{"compound": "B1 PbS", "system": "Ag at an interstitial site (Ag_i), atoms exchanged with reservoirs of the pure elements", "method": "DFT-HSE06", "remark": "a lower state may be missing; not checked against measurements", "formation energy with Fermi level in mid gap [eV]": 1.36, "most stable charge with Fermi level in mid gap [e]": 1, "formation energy with Fermi level at valence band top (charge +1) [eV]": 0.96}
{"compound": "clean silicon (111)-2×2 with adatoms", "system": "band of the symmetric Ge-H stretch of GeH3 bonded to Si (2 modes per cell) at the reacting site after the step Ge2H6(g) → GeH3* + GeH3* (at an adatom and the nearest rest atom (bare Si and bare Si)), simulation cell of 1.5 nm²", "method": "DFT-PBEsol", "remark": "the product may have lower forms", "harmonic wavenumber (intensity-weighted mean) [cm-1]": 2057}
{"compound": "NH3 adsorbed on Ru(0001) precovered with 1.3 hfac per nm²", "system": "1.59 nm² cell, hfac: hexafluoroacetylacetonate", "method": "optB88-vdW//rev-vdW-DF2", "remark": "the same calculation in rev-vdW-DF2 missed its lab check on clean surfaces", "adsorption energy (negative if bound) [eV]": -1.65}
{"compound": "shorted PbZr0.5Ti0.5O3-based FeCAP (P4mm phase, (001) orientation) with V(001) electrodes", "system": "17 cation planes thick, ending in (Zr,Ti)O2, ordered alloy, bcc V strained to fit the film, abrupt single-domain model", "method": "r²SCAN+rVV10", "remark": "this method missed its lab check; the electrode is strained by up to 5.3%; carriers spilled into the film in r2SCAN+rVV10, so barriers and fields reflect a pinned band edge, not the interface; includes any change in the interface's bonding", "effective screening length [Å]": 0.013}
{"compound": "4H-SiC", "space_group": "P63mc, No. 186", "system": "Be–P defect pair (BeSi–PC), 4H polytype, charge 0, spin 1/2, on the hexagonal site of Si and the quasi-cubic site of C, about C1 symmetry, nucleus: P with 1 Be at 2.12 Å and 3 Si at 2.16 to 2.17 Å, part of the defect and with the most spin", "method": "DD-PBE0 on HSE06 geometries", "remark": "the isotropic part lacks core polarization", "isotropic ³¹P hyperfine coupling a [MHz]": 388, "axial ³¹P hyperfine coupling b (A∥ = a + 2b) [MHz]": 103}
{"compound": "Si32P4O74 model of phosphosilicate glass with one phosphorus atom per eight silicon atoms", "system": "reaction Si-O + H2S → Si-SH + H-O of one molecule with one Si-O bond, local geometry of one site selected for a low transition state: Si–O 1.62 Å, Si–O–Si 132°, 4 O nearest neighbours at the attacked Si, 2 Si at the leaving O", "method": "PBE0-D3(BJ) on r²SCAN+rVV10 geometries", "remark": "the glass is a bond-switching model", "calculated gap of the cell at Γ (before the molecule comes) [eV]": 7.85, "calculated gap of the cell at Γ (with the molecule beside it, before it reacts) [eV]": 5.96, "calculated gap of the cell at Γ (at the transition state) [eV]": 7.20, "calculated gap of the cell at Γ (in the product) [eV]": 6.64}
{"compound": "one Ta_N substitutional defect at 2.1 Å depth under the TiN(100) surface", "system": "off-site relaxation of Ta", "method": "BEEF-vdW on rescaled rev-vdW-DF2 geometries", "remark": "the same calculation in rev-vdW-DF2 missed its lab check on pure metals; metastable, as a structure with a displaced host atom lies over 1 eV lower", "substitution energy (Ta taken from solid Ta, N returned to gaseous NH3 minus 3/2 H2) [eV]": 11.36, "segregation energy (from the like site 4.3 Å deep, negative if this site is favored) [eV]": 0.38}
{"compound": "gas-phase reaction Y(OAc)3 → Y(OAc)2 + OAc", "method": "a collision-limit estimate on CCSD(T)//PBE0-D3(BJ)", "remark": "not checked against measurements; the program warned about an electronic state", "log10 of an upper bound on the high-pressure rate constant in s⁻¹ (200 °C)": -47.3, "log10 of an upper bound on the high-pressure rate constant in s⁻¹ (300 °C)": -35.6, "log10 of an upper bound on the high-pressure rate constant in s⁻¹ (400 °C)": -27.4}
{"compound": "amorphous indium gallium zinc oxide with an atomic ratio of In:Ga:Zn = 1:2:1", "system": "Ga atom (bonded to 4 O; 3.75 Å from the defect) at interstitial H (charge +1; as a hydroxyl; nearest metals In at 2.6 Å, Zn at 2.7 Å, In at 2.8 Å, Zn at 2.9 Å and In at 3.0 Å)", "method": "DFT-r2SCAN", "remark": "such values missed their lab check; a learned potential made the glass", "quadrupole coupling C_Q of ⁷¹Ga [MHz]": 19.6, "field-gradient asymmetry η": 0.59}
{"compound": "chlorinated rutile TiO2(110), with 2.6 terminal Cl and 2.6 bridging Cl per nm²", "system": "C atom (bonded to 2 H, C and S) of intact adsorbed EtSH, 0.87 nm⁻² coverage", "method": "PBEsol ΔSCF on r²SCAN+rVV10 geometries", "remark": "its lab check passed, but had no case like this", "core-level C 1s binding energy (from the vacuum level of the adsorbate-free surface, calibrated to one measured line) [eV]": 291.11}
{"compound": "amorphous In2O3", "system": "O atom (bonded to 4 In; 3.98 Å from the defect) at an O vacancy holding one H (charge +1; as H on metal; the missing O was bonded to 4 In; nearest metals In at 2.1 Å, In at 2.1 Å, In at 2.4 Å, In at 2.5 Å and In at 3.5 Å)", "method": "DFT-r2SCAN", "remark": "such values missed their lab check; a learned potential made the glass", "quadrupole coupling C_Q of ¹⁷O [MHz]": -2.10, "field-gradient asymmetry η": 0.84}
{"compound": "monoclinic ZrO2", "space_group": "P21/c", "system": "Cl on O's site, on the O site with 3 Zr neighbours at a mean 2.09 Å, net spin 1 μB at charge 0 and 0 μB at charge -1", "method": "HISS", "remark": "a lower electronic state was found; the host also self-traps holes; such values missed their lab check", "emission width at 0 K (hole capture at charge -1) [eV]": 0.49}
{"compound": "α-cristobalite SiO2(101) slab bearing 4.9 single silanols (≡Si-OH) per square nanometer of surface", "system": "band of the O-H stretch of weakly hydrogen-bonded OH bonded to Si (2 modes per cell) at the reacting site after the step O-MoCl4* + SiH4 → O-MoHCl3* + SiH3Cl (earlier: MoCl5 binds at O-H and loses Cl as HCl), simulation cell of 1.6 nm²", "method": "rev-vdW-DF2", "remark": "not checked against measurements; the product may have lower forms", "infrared intensity (per cell, field normal to the surface) [km/mol]": 180}
{"compound": "amorphous indium gallium zinc oxide with an atomic ratio of In:Ga:Zn = 3:2:1", "system": "O atom (bonded to 2 Ga and 1 Zn; 2.99 Å from the defect) at interstitial H (charge -1; as H on metal; nearest metals Zn at 1.7 Å, Zn at 1.8 Å, Ga at 3.1 Å, Zn at 3.1 Å and Ga at 3.2 Å)", "method": "LAK on r²SCAN geometries", "remark": "such values missed their lab check; a learned potential made the glass; usually not the lowest form at this charge", "quadrupole coupling C_Q of ¹⁷O [MHz]": 5.72}
{"compound": "amorphous In-Zn oxide (In:Zn = 1:5)", "system": "O atom (bonded to 2 In and 2 Zn; 2.86 Å from the defect) at an O vacancy holding one H (charge +1; as H on metal; the missing O was bonded to 2 In and 2 Zn; nearest metals Zn at 1.9 Å, In at 2.2 Å, In at 2.4 Å, Zn at 2.7 Å and Zn at 3.6 Å)", "method": "HSE06 on r²SCAN geometries", "remark": "such values missed their lab check; a learned potential made the glass", "quadrupole coupling C_Q of ¹⁷O [MHz]": 2.55}
{"compound": "AlN(10-10), with one NH2 on each top Al and one H on each top N", "system": "band of the N-H stretch of NH bonded to Al and Hf (one mode per cell) at the reacting site after the step N-H* + N-Hf(NH2)3* → (N)2Hf(NH2)2* + NH3 (earlier: HfCl4 binds at N-H and loses Cl as HCl, then NH3 replaces the grafted group's Cl with NH2, releasing HCl (three times)), 0.9 nm² cell", "method": "r²SCAN+rVV10", "remark": "not checked against measurements; the product may have lower forms", "infrared intensity (per cell, field normal to the surface) [km/mol]": 0.2}
{"compound": "amorphous indium gallium zinc oxide with an atomic ratio of In:Ga:Zn = 1:1:4", "system": "O atom (bonded to 1 Ga and 3 Zn; 2.78 Å from the defect) at an O vacancy holding one H (charge -1; as H on metal; the missing O was bonded to 2 Ga and 2 Zn; nearest metals Zn at 1.3 Å, Ga at 1.9 Å, Ga at 2.4 Å, Zn at 2.5 Å and Zn at 2.9 Å)", "method": "DFT-r2SCAN", "remark": "not checked against measurements; a learned potential made the glass; metals trap two of the electrons, and in HSE06 such forms are almost never as stable as charge +1; without the cell's charged background, about 0.2 eV higher per unit of positive charge; with the core hole its sign may differ", "initial-state O 1s binding-energy shift (relative to its element's mean in the defect-free film) [eV]": 0.02, "initial-state O 1s binding-energy shift (relative to the same atom without the defect) [eV]": -0.20}
{"compound": "indium zinc oxide (amorphous, 2 In per 1 Zn)", "system": "Zn atom (with a share of the trapped electrons; neighbours O at 2.01, 2.04 and 2.09 Å; nearest metal In at 2.84 Å; 1.75 Å from the defect) at an O vacancy holding one H (charge -1; as H on metal; the missing O was bonded to 2 In and 2 Zn; nearest metals Zn at 1.8 Å, In at 1.8 Å, Zn at 2.3 Å, In at 2.3 Å and Zn at 3.3 Å)", "method": "DFT-r2SCAN", "remark": "such values missed their lab check; a learned potential made the glass; the structure isn't a minimum in HSE06; it may ionize in a larger cell; metals trap two of the electrons, and in HSE06 such forms are almost never as stable as charge +1", "quadrupole coupling C_Q of ⁶⁷Zn [MHz]": 22.9, "field-gradient asymmetry η": 0.68}
{"compound": "initially clean GaN(10-10) after adsorption of 4.1 Cl atoms per nm²", "system": "cell area 0.99 nm²", "method": "r²SCAN+rVV10", "mean Bader charge before the modification (surface Ga bonded to 1 Cl of the added atoms) [e]": 1.55, "mean Bader charge after the modification (surface Ga bonded to 1 Cl of the added atoms) [e]": 1.68, "mean length of the intact back bonds to N before the modification (surface Ga bonded to 1 Cl of the added atoms) [Å]": 1.867, "mean length of the intact back bonds to N after the modification (surface Ga bonded to 1 Cl of the added atoms) [Å]": 1.964}
{"compound": "attack of F⁻(aq) that cleaves the Sn–O linkage in SnF3–OSi(OH)3 (a molecular model of tin silicate)", "system": "3 added explicit waters, c(etchant) = 1 mol/L, via initial addition of the new group to the metal", "method": "B3LYP-D4/C-PCM", "remark": "this method missed its lab check; rough, as its top isn't a saddle; the metal has fewer neighbors than in many solids, so may react far more easily than its film; the metal may hold too few waters; ωB97M-V's barriers on metals are below measured ones; forms with a further bridge, which can be much lower, were left out", "Gibbs energy rise at 25 °C (between the two points that set ωB97M-V's barrier) [kJ/mol]": 68.6}
{"compound": "interstitial O near the SiO2/Si0.5Ge0.5(001) interface, with Si0.5Ge0.5 strained to match Si", "system": "0.8 Å into the Si0.5Ge0.5 from interface 2, bonded to 2 Si at charge 0, bonded to 2 Si at charge -2, Fermi level at the VBM of Si0.5Ge0.5, against O2 molecules", "method": "DFT-r2SCAN", "remark": "one site in one model; its rebonding leaves an atom further out short of a bond; its depth differs with its charge; not checked against measurements", "formation energy (charge -1) [eV]": -2.11, "formation energy (charge -2) [eV]": -1.49}
{"compound": "Ge-Ge bond oxidation of GeH2(GeH3)-GeH3 (germanium cluster model) by H2O2 with F⁻ in aqueous solution", "system": "3 extra waters included explicitly, relative to the preassociated etchant at 1 M, single-step oxidation path", "method": "ωB97M-V/SMD//B3LYP-D4", "remark": "this method missed its lab check; ωB97M-V's barriers for Ge and SiGe are far above those from measured etch rates", "log10 of the Eyring rate per bond in s⁻¹ (25 °C, 1 mol/L of preassociated etchant)": -16.5}
{"compound": "aqueous cleavage of the Si-Si bond of Si(OH)-Si at a corner of a ten-atom cage cut from silicon and capped with H, as on a (111) face (a cluster model of silicon) by F⁻ with NH4⁺", "system": "3 extra explicit H2O, [preassociated etchant] = 1 M, associative mechanism", "method": "PBE0-D3(BJ)/SMD//B3LYP-D4", "remark": "this method missed its lab check; the change with temperature is unreliable", "log10 of the Eyring rate per bond in s⁻¹ (80 °C, 1 mol/L of preassociated etchant)": 1.0}
{"compound": "hydrolytic cleavage of Si(CH3)2(OH)-OH (model cluster for low-k SiOCH) at its Si–O bond with the aid of H3PO4 in aqueous medium", "system": "microsolvated by 3 additional H2O, c(etchant) = 1 mol/L, direct path without an adduct", "method": "ωB97M-V/SMD//B3LYP-D4", "remark": "this method missed its lab check; the change with temperature is unreliable", "Gibbs energy barrier at 80 °C (largest rise from the reactants or any minimum reached first) [kJ/mol]": 93.5, "log10 of the Eyring rate per bond in s⁻¹ (80 °C, 1 mol/L of etchant)": -1.0, "Gibbs energy barrier at 160 °C (largest rise from the reactants or any minimum reached first) [kJ/mol]": 108.2, "log10 of the Eyring rate per bond in s⁻¹ (160 °C, 1 mol/L of etchant)": -0.1}